Simulation summary

Calculations on InGaPSb [Pm] with PET-OMat-S (machine-learned potential) yield a formation energy of -0.16 eV per atom.
Calculations on LaScAl$_2$O$_6$ [I$\bar{4}$2m] with SevenNet-0+D3(BJ) (machine-learned potential) yield a formation energy of -3.34 eV per atom.
Calculations on Ge2HfTiO6 [Pmm2] with TPSS (remark: doubtful: it includes the strain energy of another functional's geometry) yield a formation energy of -2.29 eV per atom.
With PBE+D3(BJ), we obtain for VOClBr [Imm2] a formation energy of -1.58 eV per atom.
With PBE, we obtain for LiNbO3 [C2/m] (remark: doubtful: it includes the strain energy of another functional's geometry) a formation energy of -2.49 eV per atom. In the lab, LiNbO3 (R3c) shows a formation enthalpy of -1338 kJ/mol.
Calculations on a two-dimensional structure of AsSbSeTe$_2$ with revPBE yield a formation energy of -0.12 eV per atom.
With PBEsol, we obtain for cubic BaRuO$_3$ (remark: doubtful) a formation energy of -1.90 eV per atom.
Calculations on MnPtP [F-43m] with PBE yield a formation energy of -0.34 eV per atom.
With PBE, we obtain for TiGeO$_4$ [Cmmm] a formation energy of -2.30 eV per atom.
Calculations on Pd$_2$Ni$_2$GeSi$_3$ [Pm] with PET-OMat-S (machine-learned potential) yield a formation energy of -0.44 eV per atom.
With MACE-MPA-0 (machine-learned potential), we obtain for PtCu$_2$ [P$\bar{3}$m1] a formation energy of -0.10 eV per atom.
With RPBE, we obtain for a two-dimensional structure of HfSnS$_2$Se$_2$ (remark: doubtful: it includes the strain energy of another functional's geometry) a formation energy of -0.82 eV per atom.